Task: estimate the r²SCAN disordered spins result for Ga4Fe [Im-3m, No. 229] (transition: Curie).
Answer: mean-field estimate of the Curie point from a disordered-spin calculation 1620 K